First-principles data

| Formula | Symmetry | System | Theory | Remark | Result |
|---|---|---|---|---|---|
| Ga2AlN3 | Imm2 | +1.5% (001) biaxial strain, out-of-plane dimension fixed | PET-OMat-S (machine-learned potential) | - | lowest zone-centre optic mode frequency (negative when imaginary) 173.8 cm^-1 |
| Cd2PdPt | C2/m | - | PET-OMAD-S (machine-learned potential) | - | lowest zone-centre optic mode frequency (negative when imaginary) 89.03 cm^-1 |
| GaIn3 | Cmmm | - | DFT (PBEsol) | - | lowest zone-centre optic mode frequency (negative when imaginary) 31.87 cm^-1 |
| Ga8TeSe7 | P3m1 | - | PET-OMat-S+D3(BJ) (machine-learned potential) | - | lowest zone-centre optic mode frequency (negative when imaginary) 12.24 cm^-1 |
| GeTiO4 | Cmmm | on the lattice of GeSiO4 | DFT (PBEsol) | - | lowest zone-centre optic mode frequency (negative when imaginary) -127.1 cm^-1; one-third of the trace of the high-frequency dielectric tensor 5.583 |
| Pt2CuAl6 | I4/mmm | +1.5% biaxial strain in the (001) plane, other dimensions held | MACE-MPA-0 (machine-learned potential) | - | lowest zone-centre optic mode frequency (negative when imaginary) 79.81 cm^-1 |
| hexagonal hafnium diboride | - | -1.5% [0001] uniaxial strain | PET-OMat-S (machine-learned potential) | - | lowest zone-centre optic mode frequency (negative when imaginary) 448.0 cm^-1 |
| SnSiGe2 | I-42d | +1% [001] uniaxial strain | DFT (PBE) | - | lowest zone-centre optic mode frequency (negative when imaginary) 64.86 cm^-1 |
| TaHf2Sr3O9 | P-3m1 | - | SevenNet-0 (machine-learned potential) | - | lowest zone-centre optic mode frequency (negative when imaginary) -53.85 cm^-1 |
| Pb2SnS3 | P-3m1 | - | DFT (PBEsol) | - | lowest zone-centre optic mode frequency (negative when imaginary) 45.75 cm^-1 |
| Sc2InBN4 | Cm | biaxial ε∥ = +0.75%, (010) plane | DFT (PBEsol) | - | lowest zone-centre optic mode frequency (negative when imaginary) -453.5 cm^-1 |
| PtRh | R-3m | shear strain of +2.4% between the [1-100] and [11-20] directions | PET-OMAD-S (machine-learned potential) | - | lowest zone-centre optic mode frequency (negative when imaginary) 124.7 cm^-1 |
| Zn2STe | P6_3mc | - | DFT (PBEsol) | - | lowest zone-centre optic mode frequency (negative when imaginary) 34.00 cm^-1 |
| Zn2TlNaF6 | Pmm2 | - | DFT (PBEsol) | - | lowest zone-centre optic mode frequency (negative when imaginary) 56.83 cm^-1; one-third of the trace of the high-frequency dielectric tensor 2.845; mean long-wavelength refractive index 1.687 |
| PbRu2HfO6 | P4/mmm | - | DFT (PBEsol) | - | lowest zone-centre optic mode frequency (negative when imaginary) -256.1 cm^-1 |
| tungsten disulphide | - | 2D sheet | PET-OMAD-S (machine-learned potential) | - | lowest zone-centre optic mode frequency (negative when imaginary) 276.1 cm^-1 |
| Pt2TiLa | Fm-3m | - | MACE-MPA-0 (machine-learned potential) | not the ground state | lowest zone-centre optic mode frequency (negative when imaginary) -32.69 cm^-1 |
| Cu3KO2 | R-3m | - | SevenNet-l3i5 (machine-learned potential) | - | lowest zone-centre optic mode frequency (negative when imaginary) 21.27 cm^-1 |
| NbScH2 | Pmmm | +2.4% [100] uniaxial strain | DFT (PBE) | - | lowest zone-centre optic mode frequency (negative when imaginary) 138.3 cm^-1 |
| zinc-blende gallium(III) arsenide | F-43m | biaxial ε∥ = -3%, (001) plane | bond-order (force field) | - | lowest zone-centre optic mode frequency (negative when imaginary) 313.8 cm^-1 |
| Al2TaTi | P4/mmm | - | PET-OMAD-S (machine-learned potential) | - | lowest zone-centre optic mode frequency (negative when imaginary) 214.5 cm^-1 |
| SnGeO4 | I4_1/a | - | DFT (PBEsol) | - | lowest zone-centre optic mode frequency (negative when imaginary) 111.9 cm^-1 |
| HgCdSTe | R3m | P = 1 GPa | PBEsol+D3 | - | lowest zone-centre optic mode frequency (negative when imaginary) 15.08 cm^-1 |
| Li3BaGaTe4 | P-43m | on the lattice of Li3SrGaTe4 | DFT (PBEsol) | - | lowest zone-centre optic mode frequency (negative when imaginary) 37.49 cm^-1 |
| GeSiO4 | Cmmm | +2.4% uniaxial strain along [001], other dimensions held | MACE-MPA-0 (machine-learned potential) | - | lowest zone-centre optic mode frequency (negative when imaginary) 201.4 cm^-1 |
| AlFeLa2O6 | P4/mmm | - | SevenNet-0 (machine-learned potential) | - | lowest zone-centre optic mode frequency (negative when imaginary) 37.44 cm^-1 |
| VPtGeSi | Pm | - | PET-OMat-S (machine-learned potential) | - | lowest zone-centre optic mode frequency (negative when imaginary) 80.37 cm^-1 |
| α-Ta2C | P-3m1 | -2% biaxial strain in the (0001) plane | DFT (PBEsol) | - | lowest zone-centre optic mode frequency (negative when imaginary) 133.1 cm^-1 |
| Cu2TiZr | Amm2 | - | PET-OMAD-S (machine-learned potential) | - | lowest zone-centre optic mode frequency (negative when imaginary) 116.7 cm^-1 |
| MoHfPbO6 | F-43m | keeping the BaHfMoO6 lattice | DFT (PBE) | - | lowest zone-centre optic mode frequency (negative when imaginary) -102.5 cm^-1; one-third of the trace of the high-frequency dielectric tensor 7.192 |
| Co2PdPt | Pmmm | - | EAM (force field) | - | lowest zone-centre optic mode frequency (negative when imaginary) 87.43 cm^-1 |
| HfGeSi2O8 | P3m1 | - | MACE-MPA-0 (machine-learned potential) | - | lowest zone-centre optic mode frequency (negative when imaginary) -197.9 cm^-1 |